1. second TS in the aqueous Ge-Se bond-breaking reaction between HF and the GeH2(OH)-SeGeH3 cluster model of GeSe, 3 further explicit waters, etchant at 1 mol/L, associative path; at this point: Ge-Se breaks: B3LYP-D4/C-PCM r(Ge–Se_leaving) 3.674 Å, imaginary frequency (absolute value) 41 cm^-1